Calculated properties

crystal	space group	theory	me* [m₀]
InAlS2	C2/m	r²SCAN+rVV10	0.29
RbLiBaCl4	P21/m, #11	r²SCAN+rVV10	0.49
Cs2Pb(TeO3)2	R-3m, #166	r²SCAN	0.75
KPbPmBr6	P-31c, #163	r²SCAN+rVV10	14.00
Mg2CdP2	P3m1, #156	r²SCAN	0.27
GeVTe4	Cmc21, #36	r²SCAN+rVV10	1.50
LaAs3O9	C2221, #20	r²SCAN	0.68
Ba2Sc2O5	Pbam	r²SCAN	1.10
CaZn3V4O12	P-1, #2	r²SCAN+U	3.70
CaTi(PO4)2	C2/m	r²SCAN	3.40
RbNaCdCl4	P21/m, #11	r²SCAN+rVV10	0.51
CsRbSnSe2S	C2/m	r²SCAN+rVV10	0.51